Calculated properties

Within DFT (r2SCAN), an extra Ru atom in amorphous Sc2O3 (charge 0, mean over cells) (remark: a learned potential made the glass) is found to have an atoms-in-molecules charge of Ru in the pre-migration state of 0.27 e, a N↑ − N↓ in the initial state of migration of 0.0 μB, a nearest-neighbour distance of Ru in the initial state of migration of 2.08 Å and a lattice strain energy of the amorphous network before the migration jump of 1.32 eV. a single interstitial Ru atom in a-Y2O3 (q = +2, mean over supercells) was studied in DFT (r2SCAN) (remark: a learned potential made the glass), where its atoms-in-molecules charge of Ru in the pre-migration state equals 0.95 e, its N↑ − N↓ in the initial state of migration equals 2 μB, its nearest-neighbour distance of Ru in the initial state of migration equals 1.92 Å and its lattice strain energy of the amorphous network before the migration jump equals 1.63 eV.